{"compound": "NaAlSTe", "space_group": "Pmm2", "system": "Sb substituting for Te, 1 in 8", "method": "DFT-PBEsol", "remark": "doubtful: the moment doesn't fit the electron count, so bands are partly filled on this k-mesh", "total spin moment per cell [μB]": 0.811, "largest local magnetic moment (spin contribution) [μB]": 0.182}